{"formula": "GeAsSe", "sg": "Pnna", "xc": "r²SCAN+D3(BJ)", "longest distance from Ge to its first shell of neighbours [Å]": 2.472}
{"formula": "ordered Mg0.2Cd0.4Hg0.4Se", "sg": "C2/m", "xc": "LDA", "density of states within about 0.2 eV of the Fermi level [states/eV per atom]": 0.333}
{"formula": "ordered LaCuAl0.5In0.5Ga2", "sg": "Pmm2", "case": "under biaxial strain of +1.5% in the (100) plane, other dimensions fixed", "xc": "HSE06", "density of states within about 0.2 eV of the Fermi level [states/eV per atom]": 0.233, "energy relative to the unstrained cell [meV/atom]": 5.369, "mean in-plane stress, positive in tension [GPa]": 2.761}
{"formula": "MgGaB4", "sg": "Immm", "xc": "r2SCAN", "formation energy [eV per atom]": 0.1}